First-principles data

When an adlayer of MoCp on Mo(321) (1.67 nm² cell) is calculated with optB88-vdW//rev-vdW-DF2 (remark: not checked against measurements; at best metastable in rev-vdW-DF2; a forced packing, past saturation), the mean formation energy per adsorbate (5.4 per nm², against Mo(s), CH4(g) and H2(g)) is 5.96 eV.
We ran LAK on r2SCAN geometries on a Ga atom (bonded to 5 O at 1.84 to 2.02 Å) in InGaZnO4 (amorphous) (undefected host, quenched structure no. 4) (remark: such values missed their lab check; a learned potential made the glass) and found that its quadrupole coupling C_Q of ⁷¹Ga is -14.9 MHz.